DFT results

formula & system & functional & remark & result \\
\hline
a-InGaZnO4 & Ga atom (bonded to 6 O; to 5 O without the defect; 3.49 Å from the defect) at an O vacancy holding one H (charge -1; as H on metal; the missing O was bonded to 3 In and 1 Zn; nearest metals Zn at 1.5 Å, Zn at 1.7 Å, Zn at 1.8 Å, Zn at 2.4 Å and Zn at 3.2 Å) & r²SCAN & not checked against measurements; a learned potential made the glass; metals trap two of the electrons, and in HSE06 such forms are almost never as stable as charge +1; includes a lasting rearrangement of the glass; without the cell's charged background, about 0.2 eV higher per unit of positive charge; with the core hole its sign may differ & initial-state Ga 1s binding-energy shift (relative to its element's mean in the defect-free film) 0.27 eV; initial-state Ga 1s binding-energy shift (relative to the same atom without the defect) -0.02 eV \\
a-Ga-Zn-O (cation ratio Ga:Zn = 1:1) & Ga atom (bonded to 4 O; 2.25 Å from the defect) at interstitial H (charge -1; as H on metal; nearest metals Zn at 1.6 Å, Zn at 1.9 Å, Ga at 2.2 Å, Ga at 3.0 Å and Ga at 3.1 Å) & r²SCAN & not checked against measurements; a learned potential made the glass; usually not the lowest form at this charge; without the cell's charged background, about 0.2 eV higher per unit of positive charge; with the core hole its sign may differ & initial-state Ga 1s binding-energy shift (relative to its element's mean in the defect-free film) -0.08 eV; initial-state Ga 1s binding-energy shift (relative to the same atom without the defect) -0.01 eV \\
a-In–Ga–Zn–O with cation ratio In:Ga:Zn = 4:2:3 & Ga atom (bonded to 5 O; 3.36 Å from the defect) at an O vacancy holding one H (charge -1; as H on metal; the missing O was bonded to 3 In and 1 Zn; nearest metals In at 2.2 Å, In at 2.2 Å, Zn at 2.3 Å, In at 2.3 Å and Ga at 3.2 Å) & r²SCAN & not checked against measurements; a learned potential made the glass; it may ionize in a larger cell; metals trap two of the electrons, and in HSE06 such forms are almost never as stable as charge +1; without the cell's charged background, about 0.2 eV higher per unit of positive charge; with the core hole its sign may differ & initial-state Ga 1s binding-energy shift (relative to its element's mean in the defect-free film) 0.41 eV; initial-state Ga 1s binding-energy shift (relative to the same atom without the defect) 0.23 eV \\
a-In–Ga–Zn–O with cation ratio In:Ga:Zn = 1:2:1 & Ga atom (bonded to 4 O; 3.29 Å from the defect) at interstitial H (charge +1; as a hydroxyl; nearest metals Ga at 2.4 Å, In at 2.6 Å, In at 2.7 Å, In at 2.9 Å and In at 3.0 Å) & r²SCAN & not checked against measurements; a learned potential made the glass; without the cell's charged background, about 0.2 eV higher per unit of positive charge; with the core hole its sign may differ & initial-state Ga 1s binding-energy shift (relative to its element's mean in the defect-free film) 0.39 eV; initial-state Ga 1s binding-energy shift (relative to the same atom without the defect) 0.15 eV \\
a-Ga-Zn-O (cation ratio Ga:Zn = 2:1) & Ga atom (bonded to 5 O; to 4 O without the defect; 3.67 Å from the defect) at an O vacancy (charge +2; the missing O was bonded to 3 Ga; nearest metals Ga at 2.2 Å, Ga at 2.2 Å, Ga at 2.8 Å, Ga at 3.3 Å and Zn at 3.4 Å) & r²SCAN & not checked against measurements; a learned potential made the glass; includes a lasting rearrangement of the glass; without the cell's charged background, about 0.2 eV higher per unit of positive charge; with the core hole its sign may differ & initial-state Ga 1s binding-energy shift (relative to its element's mean in the defect-free film) -0.02 eV; initial-state Ga 1s binding-energy shift (relative to the same atom without the defect) 0.16 eV \\
amorphous In-Ga oxide (In:Ga = 3:1) & Ga atom (bonded to 4 O; 3.52 Å from the defect) at an O vacancy holding one H (charge +1; as H on metal; the missing O was bonded to 1 In and 2 Ga; nearest metals Ga at 1.7 Å, In at 2.2 Å, Ga at 2.4 Å, Ga at 2.7 Å and Ga at 3.5 Å) & r²SCAN & not checked against measurements; a learned potential made the glass; without the cell's charged background, about 0.2 eV higher per unit of positive charge; with the core hole its sign may differ & initial-state Ga 1s binding-energy shift (relative to its element's mean in the defect-free film) 0.10 eV; initial-state Ga 1s binding-energy shift (relative to the same atom without the defect) 0.02 eV \\
a-In–Ga–Zn–O with cation ratio In:Ga:Zn = 3:2:1 & Ga atom (bonded to 4 O; 2.84 Å from the defect) at an O vacancy (charge +2; the missing O was bonded to 2 In, 1 Ga and 1 Zn; nearest metals Zn at 2.5 Å, In at 2.8 Å, Ga at 2.8 Å, In at 3.3 Å and In at 3.5 Å) & r²SCAN & not checked against measurements; a learned potential made the glass; includes a lasting rearrangement of the glass; without the cell's charged background, about 0.2 eV higher per unit of positive charge; with the core hole its sign may differ & initial-state Ga 1s binding-energy shift (relative to its element's mean in the defect-free film) 0.44 eV; initial-state Ga 1s binding-energy shift (relative to the same atom without the defect) 0.51 eV \\
a-In–Ga–Zn–O with cation ratio In:Ga:Zn = 3:1:1 & Ga atom (neighbours O at 1.87, 1.90, 1.92 and 2.02 Å; H at 1.67 Å; nearest metal Zn at 2.92 Å; 1.68 Å from the defect) at an O vacancy holding one H (charge +1; as H on metal; the missing O was bonded to 3 In and 1 Ga; nearest metals Ga at 1.7 Å, In at 2.3 Å, In at 2.6 Å, In at 2.7 Å and In at 3.3 Å) & r²SCAN & not checked against measurements; a learned potential made the glass; without the cell's charged background, about 0.2 eV higher per unit of positive charge; with the core hole its sign may differ & initial-state Ga 1s binding-energy shift (relative to its element's mean in the defect-free film) 0.12 eV; initial-state Ga 1s binding-energy shift (relative to the same atom without the defect) 0.06 eV \\
amorphous In-Ga oxide (In:Ga = 1:1) & Ga atom (bonded to 4 O; 3.52 Å from the defect) at an O vacancy holding one H (charge -1; as H on metal; the missing O was bonded to 3 In; nearest metals In at 1.6 Å, In at 2.1 Å, Ga at 3.1 Å, In at 3.5 Å and In at 3.6 Å) & r²SCAN & not checked against measurements; a learned potential made the glass; it may ionize in a larger cell; metals trap two of the electrons, and in HSE06 such forms are almost never as stable as charge +1; without the cell's charged background, about 0.2 eV higher per unit of positive charge; with the core hole its sign may differ & initial-state Ga 1s binding-energy shift (relative to its element's mean in the defect-free film) -0.11 eV; initial-state Ga 1s binding-energy shift (relative to the same atom without the defect) 0.05 eV \\
a-Ga2O3 & Ga atom (bonded to 6 O; 3.83 Å from the defect) at an O vacancy (charge +2; the missing O was bonded to 4 Ga; nearest metals Ga at 2.1 Å, Ga at 2.2 Å, Ga at 2.3 Å, Ga at 2.4 Å and Ga at 3.3 Å) & r²SCAN & not checked against measurements; a learned potential made the glass; without the cell's charged background, about 0.2 eV higher per unit of positive charge; with the core hole its sign may differ & initial-state Ga 1s binding-energy shift (relative to its element's mean in the defect-free film) 0.57 eV; initial-state Ga 1s binding-energy shift (relative to the same atom without the defect) 0.26 eV \\
a-In-Ga-O (cation ratio In:Ga = 1:2) & Ga atom (bonded to 4 O; 3.55 Å from the defect) at an O vacancy holding one H (charge -1; as H on metal; the missing O was bonded to 1 In and 3 Ga; nearest metals In at 2.0 Å, Ga at 2.1 Å, Ga at 2.2 Å, Ga at 2.4 Å and Ga at 3.2 Å) & r²SCAN & not checked against measurements; a learned potential made the glass; metals trap two of the electrons, and in HSE06 such forms are almost never as stable as charge +1; without the cell's charged background, about 0.2 eV higher per unit of positive charge; with the core hole its sign may differ & initial-state Ga 1s binding-energy shift (relative to its element's mean in the defect-free film) 0.13 eV; initial-state Ga 1s binding-energy shift (relative to the same atom without the defect) 0.03 eV \\
amorphous In-Ga-Zn oxide (In:Ga:Zn = 2:1:2) & Ga atom (neighbours O at 1.88, 1.88 and 1.90 Å; H at 1.57 Å; nearest metal In at 2.98 Å; 1.57 Å from the defect) at an O vacancy holding one H (charge +1; as H on metal; the missing O was bonded to 3 In and 1 Ga; nearest metals Ga at 1.8 Å, In at 2.4 Å, In at 2.5 Å, In at 2.5 Å and Ga at 3.6 Å) & r²SCAN & not checked against measurements; a learned potential made the glass; without the cell's charged background, about 0.2 eV higher per unit of positive charge; with the core hole its sign may differ & initial-state Ga 1s binding-energy shift (relative to its element's mean in the defect-free film) 0.53 eV; initial-state Ga 1s binding-energy shift (relative to the same atom without the defect) 0.27 eV \\
a-In–Ga–Zn–O with cation ratio In:Ga:Zn = 1:4:1 & Ga atom (bonded to 4 O; 3.35 Å from the defect) at an O vacancy (charge +2; the missing O was bonded to 1 In and 2 Ga; nearest metals Ga at 2.6 Å, In at 2.7 Å, Ga at 3.1 Å, Ga at 3.3 Å and Zn at 3.4 Å) & r²SCAN & not checked against measurements; a learned potential made the glass; includes a lasting rearrangement of the glass; without the cell's charged background, about 0.2 eV higher per unit of positive charge; with the core hole its sign may differ & initial-state Ga 1s binding-energy shift (relative to its element's mean in the defect-free film) 0.28 eV; initial-state Ga 1s binding-energy shift (relative to the same atom without the defect) -0.02 eV \\
a-In–Ga–Zn–O with cation ratio In:Ga:Zn = 3:1:2 & Ga atom (neighbours O at 1.81, 1.85, 1.89 and 1.90 Å; nearest metal In at 3.29 Å), defect-free, melt-quenched sample 5 & r²SCAN & not checked against measurements; a learned potential made the glass & initial-state Ga 1s binding-energy shift (relative to its element's mean in the defect-free film) -0.01 eV \\
a-In-Ga-O (cation ratio In:Ga = 1:5) & Ga atom (bonded to 4 O; 3.49 Å from the defect) at interstitial H (charge -1; as H on metal; nearest metals Ga at 1.7 Å, In at 2.0 Å, Ga at 3.1 Å, Ga at 3.2 Å and Ga at 3.2 Å) & r²SCAN & not checked against measurements; a learned potential made the glass; usually not the lowest form at this charge; includes a lasting rearrangement of the glass; without the cell's charged background, about 0.2 eV higher per unit of positive charge; with the core hole its sign may differ & initial-state Ga 1s binding-energy shift (relative to its element's mean in the defect-free film) 0.39 eV; initial-state Ga 1s binding-energy shift (relative to the same atom without the defect) 0.03 eV \\
a-In–Ga–Zn–O with cation ratio In:Ga:Zn = 1:3:2 & Ga atom (bonded to 4 O; 3.12 Å from the defect) at an O vacancy holding one H (charge +1; as H on metal; the missing O was bonded to 1 In and 2 Ga; nearest metals Ga at 1.8 Å, In at 2.1 Å, Ga at 2.8 Å, Ga at 3.2 Å and Ga at 3.2 Å) & r²SCAN & not checked against measurements; a learned potential made the glass; without the cell's charged background, about 0.2 eV higher per unit of positive charge; with the core hole its sign may differ & initial-state Ga 1s binding-energy shift (relative to its element's mean in the defect-free film) 0.17 eV; initial-state Ga 1s binding-energy shift (relative to the same atom without the defect) -0.04 eV \\
a-In–Ga–Zn–O with cation ratio In:Ga:Zn = 1:1:2 & Ga atom (bonded to 4 O; 3.99 Å from the defect) at an O vacancy (charge 0; the missing O was bonded to 1 In and 2 Zn; nearest metals In at 1.8 Å, Zn at 1.8 Å, Zn at 2.2 Å, Zn at 2.8 Å and In at 3.4 Å) & r²SCAN & not checked against measurements; a learned potential made the glass; with the core hole its sign may differ & initial-state Ga 1s binding-energy shift (relative to its element's mean in the defect-free film) 0.07 eV; initial-state Ga 1s binding-energy shift (relative to the same atom without the defect) 0.02 eV \\
a-In–Ga–Zn–O with cation ratio In:Ga:Zn = 1:1:4 & Ga atom (bonded to 5 O; to 4 O without the defect; 2.97 Å from the defect) at an O vacancy holding two H (charge 0; as two H on metals; the missing O was bonded to 2 Ga and 1 Zn; nearest metals Zn at 1.9 Å, Ga at 1.9 Å, Ga at 2.1 Å, Ga at 3.0 Å and Ga at 3.1 Å) & r²SCAN & not checked against measurements; a learned potential made the glass; includes a lasting rearrangement of the glass; with the core hole its sign may differ & initial-state Ga 1s binding-energy shift (relative to its element's mean in the defect-free film) 0.09 eV; initial-state Ga 1s binding-energy shift (relative to the same atom without the defect) -0.24 eV \\
a-In–Ga–Zn–O with cation ratio In:Ga:Zn = 2:3:1 & Ga atom (bonded to 4 O; 3.71 Å from the defect) at interstitial H (charge +1; as a hydroxyl; nearest metals Ga at 2.6 Å, In at 2.6 Å, Ga at 2.7 Å, In at 2.8 Å and In at 3.0 Å) & r²SCAN & not checked against measurements; a learned potential made the glass; without the cell's charged background, about 0.2 eV higher per unit of positive charge; with the core hole its sign may differ & initial-state Ga 1s binding-energy shift (relative to its element's mean in the defect-free film) -0.11 eV; initial-state Ga 1s binding-energy shift (relative to the same atom without the defect) 0.01 eV \\
a-In–Ga–Zn–O with cation ratio In:Ga:Zn = 2:1:3 & Ga atom (bonded to 4 O; 2.54 Å from the defect) at interstitial H (charge -1; as a hydroxyl; nearest metals Zn at 2.4 Å, Ga at 2.5 Å, In at 2.7 Å, In at 2.7 Å and In at 2.7 Å) & r²SCAN & not checked against measurements; a learned potential made the glass; metals trap two of the electrons, and in HSE06 such forms are almost never as stable as charge +1; includes a lasting rearrangement of the glass; without the cell's charged background, about 0.2 eV higher per unit of positive charge; with the core hole its sign may differ & initial-state Ga 1s binding-energy shift (relative to its element's mean in the defect-free film) -0.20 eV; initial-state Ga 1s binding-energy shift (relative to the same atom without the defect) -0.07 eV \\
a-Ga-Zn-O (cation ratio Ga:Zn = 1:5) & Ga atom (with a share of the trapped electrons; neighbours O at 1.84, 1.86 and 1.91 Å; nearest metal Ga at 2.59 Å; 1.44 Å from the defect) at an O vacancy (charge 0; the missing O was bonded to 2 Ga and 1 Zn; nearest metals Ga at 1.4 Å, Ga at 1.6 Å, Zn at 1.7 Å, Zn at 3.3 Å and Zn at 3.4 Å) & r²SCAN & not checked against measurements; a learned potential made the glass; with the core hole its sign may differ & initial-state Ga 1s binding-energy shift (relative to its element's mean in the defect-free film) 0.51 eV; initial-state Ga 1s binding-energy shift (relative to the same atom without the defect) 0.51 eV \\
a-Ga-Zn-O (cation ratio Ga:Zn = 5:1) & Ga atom (bonded to 4 O; 2.98 Å from the defect) at interstitial H (charge -1; as H on metal; nearest metals Ga at 1.5 Å, Ga at 1.8 Å, Ga at 3.0 Å, Ga at 3.1 Å and Ga at 3.2 Å) & r²SCAN & not checked against measurements; a learned potential made the glass; usually not the lowest form at this charge; without the cell's charged background, about 0.2 eV higher per unit of positive charge; with the core hole its sign may differ & initial-state Ga 1s binding-energy shift (relative to its element's mean in the defect-free film) -0.05 eV; initial-state Ga 1s binding-energy shift (relative to the same atom without the defect) -0.23 eV \\